Simulation summary

r2SCAN+SOC predicts that Pd8PtTe6 (P1) (far pair) has a D(E) averaged from about 0.4 eV below to about 0.4 eV above E_F of 0.532 states/eV per atom.

DFT (PBEsol) gives O substituting for S (site 2 of 3) in Sc6SeS5 (C2/m) (1 in 20) a D(E) averaged from about 0.4 eV below to about 0.4 eV above E_F of 0.522 states/eV per atom.

SCAN gives a substitutional Au impurity at the Pt site (Au_Pt) in BaPtN (P42/mmc) (1 out of 8) a D(E) averaged from about 0.4 eV below to about 0.4 eV above E_F of 0.324 states/eV per atom.

BEEF-vdW gives Sc4Ir2In (R-3m) a D(E) averaged from about 0.4 eV below to about 0.4 eV above E_F of 0.631 states/eV per atom.

DFT (r2SCAN) predicts that a substitutional Ge impurity at the As site (Ge_As) (site 2 of 3) in La2AgCu3As4 (C222) (1 out of 12) has a D(E) averaged from about 0.4 eV below to about 0.4 eV above E_F of 0.184 states/eV per atom.

DFT (PBEsol) gives a neutral P monovacancy (V_P) in skutterudite rhodium triphosphide (periodic cell with 32 atoms) a D(E) averaged from about 0.4 eV below to about 0.4 eV above E_F of 0.178 states/eV per atom.

v2-sregTM gives a substitutional Y impurity at the La site (Y_La) (3-fold site) in La5Pt2Sn (Fmmm) (1 out of 20) a D(E) averaged from about 0.4 eV below to about 0.4 eV above E_F of 1.061 states/eV per atom.

SCAN+rVV10 predicts that a neutral Pt vacancy in PtAl4Si (P4/mmm) (24-atom cell) has a D(E) averaged from about 0.4 eV below to about 0.4 eV above E_F of 0.344 states/eV per atom.

DFT (r2SCAN) gives a neutral Se vacancy (next to 4 Mo) in NaMo6Se8 (R-3) (30-atom cell) (remark: doubtful: the average over energy may be far from the value at the Fermi level itself, and can even change the other way) a D(E) averaged from about 0.4 eV below to about 0.4 eV above E_F of 0.410 states/eV per atom.

r2SCAN+SOC gives a substitutional Ga impurity at the Si site (Ga_Si) in TaVSi (Pnma) (1 out of 8) a D(E) averaged from about 0.4 eV below to about 0.4 eV above E_F of 0.380 states/eV per atom.

DFT (r2SCAN) predicts that NiAgCu2Al6 (P3m1) has a D(E) averaged from about 0.4 eV below to about 0.4 eV above E_F of 0.244 states/eV per atom.

DFT (PBEsol) predicts that a neutral Cu-on-Al antisite defect (Cu_Al) in TaCuAl2 (P4/mmm) (periodic cell with 32 atoms) has a D(E) averaged from about 0.4 eV below to about 0.4 eV above E_F of 0.309 states/eV per atom.